First-principles data

- polar o-phase (Pca21) Hf0.5Zr0.5O2 (001) layer between two grounded Si-terminated CoSi2 (001) contacts, 16 cation planes thick, ordered alloy, fluorite-type CoSi2 strained to fit the film, abrupt single-domain model, polarization counted from cubic fluorite: TASK on r2SCAN+rVV10 geometries (remark: not checked against measurements; the electrode is strained by up to 5.1%) out-of-plane electric field Ez inside the film (negative if antiparallel to P) 0.1 MV/cm
- Mo/o-Hf0.5Zr0.5O2/Mo stack in short circuit ((001)-oriented Pca2_1 film, (110)-oriented metal), 8 cation planes thick, ordered alloy, bcc Mo strained to fit the film, abrupt single-domain model, polarization counted from cubic fluorite, with Nb in place of all the outermost cations and 1/2 O added for each outermost cation at its top interface, polarized toward the top interface: PBEsol on r2SCAN+rVV10 geometries (remark: not checked against measurements) out-of-plane electric field Ez inside the film (negative if antiparallel to P) 0.9 MV/cm
- Ru/o-Hf0.5Zr0.5O2/Ru stack in short circuit ((111)-oriented Pca2_1 film, (0001)-oriented metal), 6 cation planes thick, ordered alloy, hcp Ru strained to fit the film, abrupt single-domain model, polarization counted from cubic fluorite, with Al in place of the metal of the electrode's first plane at its top interface, polarized toward the top interface: TASK on r2SCAN+rVV10 geometries (remark: not checked against measurements) out-of-plane electric field Ez inside the film (negative if antiparallel to P) -2.3 MV/cm
- short-circuited Rh/o-Hf0.5Zr0.5O2/Rh heterostructure (polar Pca2_1 phase, all layers (111)-oriented), 6 cation planes thick, ordered alloy, fcc Rh strained to fit the film, abrupt single-domain model, polarization counted from cubic fluorite, with 1/2 O removed and 1/2 N added for each outermost cation at its top interface, polarized away from the top interface: TASK on r2SCAN+rVV10 geometries (remark: not checked against measurements) out-of-plane electric field Ez inside the film (negative if antiparallel to P) 2.4 MV/cm
- a shorted capacitor of polar (Pca21) Hf0.5Zr0.5O2 (001) between W(110) electrodes, 8 cation planes thick, ordered alloy, bcc W strained to fit the film, abrupt single-domain model, polarization counted from cubic fluorite, with Nb in place of all the outermost cations and 1/2 O added for each outermost cation at its top interface, polarized toward the top interface: LDA on r2SCAN+rVV10 geometries (remark: not checked against measurements) out-of-plane electric field Ez inside the film (negative if antiparallel to P) 0.8 MV/cm
- a shorted capacitor of wurtzite Al0.67Sc0.33N (0001) on Pt(111) and under Au(111), 8 cation planes thick, ordered alloy with zigzag chains of the rarer cation, fcc Pt and fcc Au strained to fit the film, abrupt single-domain model, polarized toward the top interface: r2SCAN+rVV10 (remark: not checked against measurements) out-of-plane electric field Ez inside the film (negative if antiparallel to P) -1.8 MV/cm
- W/o-HfO2/W stack in short circuit ((001)-oriented Pca2_1 film, (110)-oriented metal), 8 cation planes thick, bcc W strained to fit the film, abrupt single-domain model, polarization counted from cubic fluorite, with 1 O added for each outermost cation at its top interface, polarized away from the top interface: PBEsol on r2SCAN+rVV10 geometries (remark: not checked against measurements) out-of-plane electric field Ez inside the film (negative if antiparallel to P) 1.2 MV/cm
- TiN/o-HfO2/TiN stack in short circuit ((001)-oriented Pca2_1 film, Ti-terminated (111) electrodes), 8 cation planes thick, rock-salt TiN strained to fit the film, abrupt single-domain model, polarization counted from cubic fluorite, with 1/2 O added and 1/2 H added for each outermost cation at its top interface, polarized away from the top interface: TASK on r2SCAN+rVV10 geometries (remark: not checked against measurements) out-of-plane electric field Ez inside the film (negative if antiparallel to P) 0.7 MV/cm
- (001) slab of HfO2 in the monoclinic P21/c phase between shorted Ir(110) capacitor plates, 8 cation planes thick, clamped to the polar phase's lattice, twofold axis a along the polar phase's long axis, fcc Ir strained to fit the film, abrupt single-domain model: LDA on r2SCAN+rVV10 geometries (remark: not checked against measurements) abs(Ez) in the film 0.0 MV/cm
- short-circuited Ir/o-Hf0.5Zr0.5O2/Ir heterostructure (polar Pca2_1 phase, all layers (111)-oriented), 6 cation planes thick, ordered alloy, fcc Ir strained to fit the film, abrupt single-domain model, polarization counted from cubic fluorite, with 1/2 O removed and 1/2 F added for each outermost cation at its top interface, polarized toward the top interface: TASK on r2SCAN+rVV10 geometries (remark: not checked against measurements) out-of-plane electric field Ez inside the film (negative if antiparallel to P) -0.3 MV/cm
- TiN/o-ZrO2/TiN stack in short circuit ((001)-oriented Pca2_1 film, N-terminated (111) electrodes), 8 cation planes thick, rock-salt TiN strained to fit the film, abrupt single-domain model, polarization counted from cubic fluorite: PBEsol on r2SCAN+rVV10 geometries (remark: not checked against measurements; an electrode reconstructed) out-of-plane electric field Ez inside the film (negative if antiparallel to P) 8.8 MV/cm
- short-circuited Co/wz-ZnO/Co heterostructure with all layers (0001)-oriented, 8 cation planes thick, hcp Co strained to fit the film, abrupt single-domain model: RPBE on r2SCAN+rVV10 geometries (remark: not checked against measurements; an electrode reconstructed; carriers spilled into the film in r2SCAN+rVV10, so barriers and fields reflect a pinned band edge, not the interface) out-of-plane electric field Ez inside the film (negative if antiparallel to P) 4.5 MV/cm
- a shorted capacitor of tetragonal (P4mm) PbZr0.5Ti0.5O3 (001) between TiN(001) electrodes, 16 cation planes thick, ending in (Zr,Ti)O2 below and PbO above, ordered alloy, rock-salt TiN strained to fit the film, abrupt single-domain model, polarized away from the top interface: TASK on r2SCAN+rVV10 geometries (remark: not checked against measurements; the electrode is strained by up to 5.5%; sensitive to spin; carriers spilled into the film in r2SCAN+rVV10, so barriers and fields reflect a pinned band edge, not the interface) out-of-plane electric field Ez inside the film (negative if antiparallel to P) -0.9 MV/cm
- ZrB2/o-ZrO2/ZrB2 stack in short circuit ((001)-oriented Pca2_1 film, Zr-terminated (0001) electrodes), 8 cation planes thick, AlB2-type ZrB2 strained to fit the film, abrupt single-domain model, polarization counted from cubic fluorite: RPBE on r2SCAN+rVV10 geometries (remark: not checked against measurements; the film became distorted at an interface) out-of-plane electric field Ez inside the film (negative if antiparallel to P) -2.3 MV/cm
- short-circuited metal-insulator-metal stack (metal: Pt(111), insulator: wurtzite AlN(0001)), 8 cation planes thick, fcc Pt strained to fit the film, abrupt single-domain model, with 1/3 N added for each outermost cation at its top interface, polarized away from the top interface: r2SCAN+rVV10 (remark: not checked against measurements; an electrode reconstructed) out-of-plane electric field Ez inside the film (negative if antiparallel to P) 5.3 MV/cm
- a shorted capacitor of wurtzite ZnO (0001) between Zr(0001) electrodes, 8 cation planes thick, hcp Zr strained to fit the film, single domain: r2SCAN+rVV10 (remark: not checked against measurements; an interface reacted; sensitive to the k-mesh; a band edge is near the Fermi level in r2SCAN+rVV10, so carriers may spill into the film) out-of-plane electric field Ez inside the film (negative if antiparallel to P) -0.5 MV/cm
- Ru/o-HfO2/Ru stack in short circuit ((111)-oriented Pca2_1 film, (0001)-oriented metal), 6 cation planes thick, hcp Ru strained to fit the film, abrupt single-domain model, polarization counted from cubic fluorite, with 1/2 O added for each outermost cation at its top interface, polarized toward the top interface: PBEsol on r2SCAN+rVV10 geometries (remark: not checked against measurements) out-of-plane electric field Ez inside the film (negative if antiparallel to P) 3.4 MV/cm
- Mo/o-ZrO2/Mo stack in short circuit ((001)-oriented Pca2_1 film, (110)-oriented metal), 8 cation planes thick, bcc Mo strained to fit the film, abrupt single-domain model, polarization counted from cubic fluorite: LDA on r2SCAN+rVV10 geometries (remark: not checked against measurements) out-of-plane electric field Ez inside the film (negative if antiparallel to P) -0.2 MV/cm
- TiN/o-Hf0.5Zr0.5O2/TiN stack in short circuit ((001)-oriented Pca2_1 film, Ti-terminated (111) electrodes), 8 cation planes thick, ordered alloy, rock-salt TiN strained to fit the film, abrupt single-domain model, polarization counted from cubic fluorite, with Nb in place of all the outermost cations and 1/2 O added for each outermost cation at its top interface, polarized toward the top interface: LDA on r2SCAN+rVV10 geometries (remark: not checked against measurements) out-of-plane electric field Ez inside the film (negative if antiparallel to P) 1.9 MV/cm
- shorted capacitor of tetragonal (P42/nmc) ZrO2 (100) between RuAl(110) electrodes, 8 cation planes thick, clamped to the polar phase's lattice, pseudocubic indices, fourfold axis in the plane along the polar phase's long axis, CsCl-type RuAl strained to fit the film, abrupt single-domain model: r2SCAN+rVV10 (remark: not checked against measurements) abs(Ez) in the film 0.1 MV/cm
- capacitor at V = 0 (film: wurtzite Zn0.67Mg0.33O (0001), both electrodes: TaC (111) with Ta termination), 8 cation planes thick, ordered alloy with zigzag chains of the rarer cation, rock-salt TaC strained to fit the film, single domain: LDA on r2SCAN+rVV10 geometries (remark: not checked against measurements; an interface reacted; a band edge is near the Fermi level in r2SCAN+rVV10, so carriers may spill into the film) out-of-plane electric field Ez inside the film (negative if antiparallel to P) -1.2 MV/cm
- tetragonal P4mm KNbO3(001) slab between two Ru-terminated RuAl(001) contacts held at the same potential, 16 cation planes thick, ending in NbO2 below and KO above, CsCl-type RuAl strained to fit the film, abrupt single-domain model, polarized away from the top interface: PBEsol on r2SCAN+rVV10 geometries (remark: not checked against measurements; the electrode is strained by up to 5.8%; sensitive to the k-mesh; carriers spilled into the film in r2SCAN+rVV10, so barriers and fields reflect a pinned band edge, not the interface) out-of-plane electric field Ez inside the film (negative if antiparallel to P) -1.5 MV/cm
- shorted capacitor of wurtzite Al0.67Sc0.33N (0001) on Pt(111) and under Hf-ended HfN(111), 8 cation planes thick, ordered alloy with zigzag chains of the rarer cation, fcc Pt and rock-salt HfN strained to fit the film, abrupt single-domain model, polarized toward the top interface: r2SCAN+rVV10 (remark: not checked against measurements) out-of-plane electric field Ez inside the film (negative if antiparallel to P) -7.7 MV/cm
- MoN/o-ZrO2/MoN stack in short circuit ((001)-oriented Pca2_1 film, N-terminated (0001) electrodes), 8 cation planes thick, NiAs-type MoN strained to fit the film, abrupt single-domain model, polarization counted from cubic fluorite: RPBE on r2SCAN+rVV10 geometries (remark: not checked against measurements; the electrode is strained by up to 7.6%; an electrode reconstructed) out-of-plane electric field Ez inside the film (negative if antiparallel to P) 9.5 MV/cm
- a shorted capacitor of tetragonal (P4mm) PbTiO3 (001) between Ni-ended NiAl(001) electrodes, 16 cation planes thick, ending in TiO2 below and PbO above, CsCl-type NiAl strained to fit the film, abrupt single-domain model, polarized toward the top interface: r2SCAN+rVV10 (remark: not checked against measurements) out-of-plane electric field Ez inside the film (negative if antiparallel to P) -1.8 MV/cm
- Au/o-ZrO2/Au stack in short circuit ((001)-oriented Pca2_1 film, (111)-oriented metal), 8 cation planes thick, fcc Au strained to fit the film, abrupt single-domain model, polarization counted from cubic fluorite: PBEsol on r2SCAN+rVV10 geometries (remark: not checked against measurements; an electrode reconstructed) out-of-plane electric field Ez inside the film (negative if antiparallel to P) 1.0 MV/cm
- polar o-phase (Pca21) ZrO2 (001) layer between two grounded Ni-terminated NiSi2 (001) contacts, 8 cation planes thick, fluorite-type NiSi2 strained to fit the film, abrupt single-domain model, polarization counted from cubic fluorite: r2SCAN+rVV10 (remark: not checked against measurements; the electrode is strained by up to 5.8%) out-of-plane electric field Ez inside the film (negative if antiparallel to P) 3.2 MV/cm
- a shorted capacitor of polar (Pca21) Hf0.5Zr0.5O2 (001) between O-ended RuO2(100) electrodes, 8 cation planes thick, ordered alloy, rutile RuO2 strained to fit the film, abrupt single-domain model, polarization counted from cubic fluorite, with 1/2 O removed and 1/2 N added for each outermost cation at its top interface, polarized away from the top interface: LDA on r2SCAN+rVV10 geometries (remark: not checked against measurements; an electrode reconstructed; sensitive to spin) out-of-plane electric field Ez inside the film (negative if antiparallel to P) -5.1 MV/cm
- V/o-HfO2/V stack in short circuit ((001)-oriented Pca2_1 film, (110)-oriented metal), 8 cation planes thick, bcc V strained to fit the film, abrupt single-domain model, polarization counted from cubic fluorite: r2SCAN+rVV10 (remark: not checked against measurements) out-of-plane electric field Ez inside the film (negative if antiparallel to P) -1.8 MV/cm